Calculated properties

Task: estimate the revPBE result for YNbO4 (yttrium orthoniobate) (P21/c, monoclinic) (uniaxially strained by +1.2% along [001]) (remark: doubtful: the differences between the cells may be largely numerical noise or rounding).
Answer: hole conductivity effective mass (directional harmonic mean) 5.601 mₑ

Task: estimate the revPBE result for InGaAlN3 (Cm, monoclinic) (biaxially strained by -1.2% in the (010) plane).
Answer: hole conductivity effective mass (directional harmonic mean) 0.580 mₑ

Q: What does optB88-vdW give for Pb2ZrSnO6 (Pmm2) (-0.5% biaxial strain in the (001) plane)?
A: The hole conductivity effective mass (directional harmonic mean) is 0.678 mₑ.

Q: What does GGA-PBE give for Cd3S3O10 (P21, monoclinic) (remark: doubtful)?
A: The hole conductivity effective mass (directional harmonic mean) is 4.521 mₑ.

Task: estimate the GGA-PBEsol result for WMoSTe3 (Imm2, orthorhombic).
Answer: hole conductivity effective mass (directional harmonic mean) 0.616 mₑ

Q: What does GGA-PBE give for HfTiSe4 (Pc)?
A: The hole conductivity effective mass (directional harmonic mean) is 0.334 mₑ.

Task: estimate the mBJ result for Cd3ZnS2Se2 (P3m1, trigonal).
Answer: hole conductivity effective mass (directional harmonic mean) 0.551 mₑ

Q: What does DFT-LDA give for PbZnSe2 (P3m1, trigonal)?
A: The hole conductivity effective mass (directional harmonic mean) is 0.507 mₑ.

Task: estimate the GGA-PBEsol result for rhombohedral yttrium oxide fluoride (R-3m, rhombohedral).
Answer: hole conductivity effective mass (directional harmonic mean) 2.650 mₑ

Task: estimate the DFT-LDA result for Cs2ScTlCl6 (Fm-3m, cubic).
Answer: hole conductivity effective mass (directional harmonic mean) 0.589 mₑ

Task: estimate the GGA-PBE result for CrO3 (chromium(VI) oxide) (Ama2, orthorhombic) (remark: doubtful).
Answer: hole conductivity effective mass (directional harmonic mean) 2.554 mₑ

Task: estimate the GGA-PBE result for SnSrTi2O6 (P4mm, tetragonal).
Answer: hole conductivity effective mass (directional harmonic mean) 0.689 mₑ

Q: What does GGA-PBE give for Zn2ScAl3O8 (R-3m, rhombohedral)?
A: The hole conductivity effective mass (directional harmonic mean) is 1.345 mₑ.

Task: estimate the r2SCAN+D3(BJ)-ATM result for MgZnO2 (P-3m1, trigonal) (uniaxially strained by +2.4% along [11-20]).
Answer: hole conductivity effective mass (directional harmonic mean) 1.289 mₑ, E(ε) − E(0) 4.350 meV atom⁻¹ and stress along the uniaxial loading direction (positive for tension) 6.027 GPa

Q: What does DFT-LDA give for BaSnS2 (P21/c, monoclinic)?
A: The hole conductivity effective mass (directional harmonic mean) is 0.397 mₑ.

Task: estimate the PBE+D3 result for In2GeSiO7 (Cm, monoclinic) (biaxially strained by +1.2% in the (001) plane) (remark: doubtful).
Answer: hole conductivity effective mass (directional harmonic mean) 1.744 mₑ